Simulation summary

* clean Cu(111), reaction Ru(EtCp)2 → C14H17Ru* + H* (by C-H scission; Ru(EtCp)2 = bis(ethylcyclopentadienyl)ruthenium) at a full inhibitor layer of butylsilane (bound by SiH3(nBu) → SiC4H11* + ½ H2; 6.1 per nm²), less one molecule per cell,, 1.48 nm² periodic slab, gas held at 10 Pa: transition-state theory on r2SCAN+rVV10 (remark: not checked against measurements; a product has no bond to the surface, and might desorb; an unconfirmed saddle; with estimated vibrations) log10 of the rate constant of the reverse reaction in s⁻¹ at 250 °C 4.9
* clean (100) surface of TiN, reaction Ru(tmm)(CO)3 → Ru(tmm)(CO)2* + CO* (Ru(tmm)(CO)3 = tricarbonyl(trimethylenemethane)ruthenium) at a full inhibitor layer of 1-octanethiol (bound by OctSH → C8H17S* + ½ H2; 5.6 per nm²), less one molecule per cell,, cell footprint 1.78 nm²: optB88-vdW//r2SCAN+rVV10 (remark: not checked against measurements; a higher saddle may lie on the way; from a constrained structure, not a true saddle; the reference layer relaxed to a lower form) ETS − E(separated reactants) 2.05 eV, ΔE‡ shift of the TS level by the inhibitor (inhibited − uninhibited, best site on each) 2.63 eV
* a-SiO₂ (4.1 OH/nm²), TiI4 adsorbed on a full inhibitor layer of (dimethylamino)trimethylsilane (bound by SiMe3(NMe2) + H* → SiC3H9* + C2H7N; 2.8 per nm²), less one molecule per cell,, 1.45 nm² periodic slab, gas held at 10 Pa: transition-state theory on HSE06-D3(BJ)//r2SCAN+rVV10 (remark: not checked against measurements; one patch of a glass that a learned potential made; the slab has a lower form; with estimated vibrations) log10 θ_mol,eq (fractional, non-reactive) at 400 °C -8.4
* a-HfO₂ (6.7 OH/nm²), reaction O-H* + Hf(NO3)4 → O-Hf(NO3)3* + HNO3 at a full inhibitor layer of (dimethylamino)trimethylsilane (bound by SiMe3(NMe2) + H* → SiC3H9* + C2H7N; 2.5 per nm²), less one molecule per cell,, 1.19 nm² periodic slab, gas held at 10 Pa: transition-state theory on optB88-vdW//r2SCAN+rVV10 (remark: not checked against measurements; from a constrained structure, not a true saddle; one patch of a glass that a learned potential made; the true top may be higher; with estimated vibrations) Arrhenius Ea of the reaction from the adsorbed state at 250 °C 1.36 eV, log10 of the surface reaction rate constant relative to the adsorbed state, k in s⁻¹, T = 250 °C 0.8, log10 of the fraction of impinging molecules that react at 250 °C -0.8
* amorphous Al2O3 with 7.2 OH per nm², reaction O-H* + MoO2(acac)2 → O-MoO2(acac)* + Hacac (MoO2(acac)2 = bis(acetylacetonato)dioxomolybdenum) at a full inhibitor layer of acetic acid (bound by AcOH + OH* → C2H3O2* + H2O; 5.4 per nm²), 1.11 nm² cell, gas at 10 Pa: transition-state theory on rev-vdW-DF2//r2SCAN+rVV10 (remark: not checked against measurements; crowded by its periodic images; one patch of a glass that a learned potential made; the inhibitors move aside, over an unknown barrier; the reference layer relaxed to a lower form; the slab has a lower form; with estimated vibrations) common logarithm of the net per-site reaction rate in s⁻¹ at 150 °C, competition from other reactions ignored -28.6, common logarithm of the net per-site reaction rate in s⁻¹ at 250 °C, competition from other reactions ignored -24.0, common logarithm of the net per-site reaction rate in s⁻¹ at 350 °C, competition from other reactions ignored -20.9
* clean Ru(0001), reaction TaCl5 → TaCl4* + Cl* at a full inhibitor layer of butanethiol (bound by BuSH → C4H9S* + ½ H2; 5.7 per nm²), cell footprint 1.57 nm²: r2SCAN+rVV10 (remark: an unconfirmed saddle; the inhibitors move aside, over an unknown barrier) TS bond length of the reacting Ta–Cl pair 2.85 Å, TS bond length of the reacting Ta–Ru pair 3.46 Å, TS bond length of the reacting Cl–Ru pair 2.36 Å
* non-crystalline Si₃N₄ with 4.3 surface NH₂ and 4.3 surface NH per square nanometer, bis(ethylcyclopentadienyl)ruthenium adsorbed on a full inhibitor layer of 1,2-ethanedithiol (bound by ethanedithiol + NH2* → C2H5S2* + NH3; 3.4 per nm²), less one molecule per cell,, 1.16 nm² periodic slab, gas held at 10 Pa: transition-state theory on HSE06-D3(BJ)//r2SCAN+rVV10 (remark: not checked against measurements; one patch of a glass that a learned potential made; the reference layer relaxed to a lower form; the slab has a lower form; with estimated vibrations) log10 θ_mol,eq (fractional, non-reactive) at 250 °C -6.2
* clean c-TaN(100), distorted, reaction HfCp(OMe)3 → C8H13HfO3* + H* (by C-H scission, on the surface's metal atoms; HfCp(OMe)3 = (cyclopentadienyl)trimethoxohafnium), cell footprint 1.54 nm²: RPBE//r2SCAN+rVV10 (remark: r2SCAN+rVV10 missed its lab check on barriers; a structure isn't fully relaxed; its electronic state is in doubt; the ideal slab's distortion is peculiar to this cell) reaction barrier from the adsorbed state 1.82 eV, ETS − E(separated reactants) 0.54 eV